DFT results

PBEsol ΔSCF on HSE06 geometries run on nitrided SiO₂ film on the polar 4H-SiC surfaces, Si atom (bonded to 1 H at 1.46 Å, 2 O at 1.62 to 1.65 Å and 1 N at 1.72 Å; bonded to the added H; 1.8 Å into the amorphous SiO2 from the interface at the Si face (0001) of 4H-SiC) at an O vacancy with added H (charge 0; spin moment 1 μB; 1.6 Å into the amorphous SiO2 from the interface at the Si face (0001) of 4H-SiC) in a stack (remark: atoms' shifts narrowly missed their lab check; one small model of the interface; the mean of any spin-split line; a lower structure may be missing; the frozen core made Si's shifts 12% too large in test molecules; includes this model's interface dipole) finished: Si 2p core-level shift relative to the mean binding energy inside defect-free 4H-SiC = 1.15 eV